Simulation summary

ordered BiSbSe1.5Te1.5 (space group P-1, #2), neutral Bi on the Sb site (Bi_{Sb}), 30-atom cell, from the pure elements by BLYP+D3(BJ) (remark: doubtful: it includes the strain energy of another functional's geometry) -> formation energy -0.24 eV
alpha-SnO (space group P4/nmm, #129), neutral Li in an interstitial position (Li_{i}), under -0.75% of biaxial strain in the (001) plane, 32-atom cell, O-rich by MACE-MPA-0 (machine-learned potential) (remark: doubtful: it includes the strain energy of another functional's geometry) -> formation energy -0.07 eV
Al2CoRh (space group P4/mmm, #123), neutral Rh-site vacancy (V_{Rh}), 32-atom cell, from the pure elements by PBE -> formation energy 2.33 eV
NbPS (space group Immm, #71), neutral S on the Nb site (S_{Nb}), 30-atom cell, from the pure elements by r²SCAN -> formation energy 4.68 eV
Si2CGe (space group R3m, #160), neutral C-site vacancy (V_{C}), 28-atom cell, from the pure elements by rSCAN (remark: doubtful: it includes the strain energy of another functional's geometry) -> formation energy -0.55 eV
PbMgO2 (space group P4mm, #99), neutral Pb-site vacancy (V_{Pb}), 32-atom cell, from the pure elements by LDA (remark: doubtful: it includes the strain energy of another functional's geometry) -> formation energy 3.14 eV
BiSc2O4Cl (space group P4/mmm, #123), neutral Bi-site vacancy (V_{Bi}), 32-atom cell, from the pure elements by MACE-MPA-0+D3(BJ) (machine-learned potential) -> formation energy 4.78 eV
NiMoP (space group P-62m, #189), neutral P on the Mo site (P_{Mo}), 27-atom cell, from the pure elements by PET-OMAD-S (machine-learned potential) -> formation energy 2.25 eV
WTi3CN (space group Imm2, #44), neutral H in an interstitial position (H_{i}), 30-atom cell, from the pure elements by LDA (remark: doubtful: it includes the strain energy of another functional's geometry) -> formation energy -1.02 eV
HfSnO4 (space group Cmmm, #65), neutral Hf-site vacancy (V_{Hf}), 24-atom cell, from the pure elements by LDA (remark: doubtful: it includes the strain energy of another functional's geometry) -> formation energy 18.28 eV
ScMgB4 (space group Pmmm, #47), neutral B self-interstitial (B_{i}), 24-atom cell, from the pure elements by MACE-MPA-0 (machine-learned potential) -> formation energy 3.38 eV
InLi4Na2Sb (space group R-3m, #166), neutral In-site vacancy (V_{In}), 32-atom cell, from the pure elements by PET-MAD-S 1.6 (machine-learned potential) -> formation energy 1.26 eV
MnSb2Se4 (space group P-1), neutral Mn vacancy (site 2 of 2), 28-atom cell, from the pure elements by rVV10 (remark: not the ground state) -> formation energy 0.56 eV
Al3Ga2InN6 (space group Cm, #8), neutral N-site vacancy (V_{N}) (site 2 of 6), 36-atom cell, from the pure elements by PET-OMat-S (machine-learned potential) -> formation energy 3.68 eV
PdTe2 (space group Pa-3, #205), neutral Pd-site vacancy (V_{Pd}), 24-atom cell, Te-rich by LDA (remark: doubtful: it includes the strain energy of another functional's geometry) -> formation energy 0.50 eV
SiO2 (space group P1), neutral Si vacancy (site 3 of 4), 24-atom cell, Si-rich by MACE-MPA-0 (machine-learned potential) -> formation energy 14.22 eV
zinc-blende GaN (space group F-43m), neutral H interstitial, 32-atom cell, Ga-rich by PBE -> formation energy 2.75 eV
L12 Sn3La, neutral La self-interstitial (La_{i}), 32-atom cell, La-rich by TPSS (remark: doubtful: it includes the strain energy of another functional's geometry) -> formation energy 1.01 eV
C54 TiSi2 (space group Fddd), neutral Si vacancy, 36-atom cell, Si-rich by PBEsol -> formation energy 2.86 eV
2H-AlN, neutral Al-site vacancy (V_{Al}), under +2.4% of biaxial strain in the (0001) plane, 48-atom cell, N-rich by PBE+D3 (remark: doubtful: it includes the strain energy of another functional's geometry) -> formation energy 5.99 eV
Th2SbN2 (space group I4/mmm, #139), neutral Sb-site vacancy (V_{Sb}), under -2% of biaxial strain in the (001) plane, 25-atom cell, from the pure elements by PBEsol -> formation energy 1.27 eV
ordered GaAs0.5Sb0.5 (space group P3m1, #156), neutral Sb on the Ga site (Sb_{Ga}) (next to 1 As and 3 Sb), 36-atom cell, from the pure elements by r²SCAN -> formation energy 2.19 eV
SnNbS4 (space group P3m1, #156), neutral S self-interstitial (S_{i}), 24-atom cell, from the pure elements by LDA (remark: doubtful: it includes the strain energy of another functional's geometry) -> formation energy 0.32 eV
monoclinic HfO2 (space group P21/c), neutral Hf vacancy, 24-atom cell, O-rich by PBE (remark: doubtful) -> formation energy 5.72 eV